DFT results

compound & functional & shortest Ru-Ru distance [Å] \\
\hline
(41-52) twinning boundary in Ru (hcp) & r2SCAN & 2.27 \\